Compound  Case  Theory  Breaking Ti–Cl bond length [Å]  Ti–Cl Mayer BO (bond being broken)  Breaking H–I bond length [Å]  H–I Mayer BO (bond being broken)  Interatomic distance R(Ti-I) of the incipient bond [Å]  Ti–I Mayer bond order (forming bond)
gas-phase protonolysis TS for TiCl3I + HI → TiCl2I2 + HCl  S = 0 pathway  ωB97X-D3(BJ)  2.41  0.71  1.83  0.52  2.85  0.65